Relaxed structures from a DFT study of a free-standing 1.19 nm thick (10-10) film of Re (P63/mmc); 10 atomic layers, both faces Re-terminated and cut 0.80 Å above the next layer

They can include metastable forms, forms that only their symmetry keeps from distorting, and reference structures, such as a clean host or a free molecule. Many lattices were held, and may come from another functional.

A film (10 Re atoms), relaxed in PBEsol:
10
Lattice="2.7583 0 0 0 4.462 0 0 0 25.4" pbc="T T F"
Re 1.379 3.346 7.682
Re 0 1.115 8.346
Re 0 3.346 9.927
Re 1.379 1.115 10.7
Re 1.379 3.346 12.312
Re 0 1.115 13.088
Re 0 3.346 14.7
Re 1.379 1.115 15.473
Re 1.379 3.346 17.054
Re 0 1.115 17.718

A film (10 Re atoms), relaxed in r2SCAN:
10
Lattice="2.7583 0 0 0 4.462 0 0 0 25.4" pbc="T T F"
Re 1.379 3.346 7.653
Re 0 1.115 8.32
Re 0 3.346 9.907
Re 1.379 1.115 10.687
Re 1.379 3.346 12.307
Re 0 1.115 13.093
Re 0 3.346 14.713
Re 1.379 1.115 15.493
Re 1.379 3.346 17.08
Re 0 1.115 17.747
